Simulation summary

compound  functional  remark  electron barrier [eV]  hole barrier [eV]
fluorite-type NiSi2(110)/tetragonal CuBSe2(101) Schottky contact  r2SCAN+rVV10 with HSE06 band edges  this method failed a lab check: a barrier's change between two metals on one substrate  1.73  0.62
Pd2Ga contact to GaN(10-10)  r2SCAN with HSE06 band edges  this method failed its lab check  1.40  1.75